DFT results

Crystal & Symmetry & System & Method & Remark & Result \\
\hline
Zr₄MoIn₃ & P4/mmm, No. 123 & Ta replacing Zr (13-fold site), site fraction 1/16 & r2SCAN meta-GGA & - & lattice parameter along the a axis 3.360 angstrom; cell parameter along the c axis 15.06 angstrom; average distance from the impurity site to the 13 nearest atoms 3.042 angstrom; volume change per atom -0.741 % \\
Hf₄Mn & I4/m, No. 87 & Zr replacing Hf, site fraction 1/20 & HSE06 hybrid DFT & - & energy of substitution 0.0 eV \\
In₆NPSb₄ & Pmm2, No. 25 & neutral In-site vacancy (next to 1 N), pure-element reservoirs, 24-atom supercell & DFT-LDA & doubtful: it includes the strain energy of another functional's geometry & ΔE_f 3.0 eV \\
Ni₇GaAs₂ (100) surface & I4/mmm, No. 139 & film thickness 3.6 Å & r2SCAN meta-GGA & doubtful: the cells may differ in a second way, such as a distortion that only some of them made, so their differences needn't come from the stated change & γ_surf 1.7 J/m^2 \\